Mo₃O₇F₂ [#63]
functional: r2SCAN
volume per atom: 14.1 Å³ per atom

Ru₃PaB [#221]
functional: r2SCAN
volume per atom: 14.5 Å³ per atom

Ta₂O₉Se₂ [#12]
functional: r²SCAN+D4
volume per atom: 15.8 Å³ per atom

SnZnAg₂S₄ [#7]
functional: r²SCAN+rVV10
volume per atom: 22.7 Å³ per atom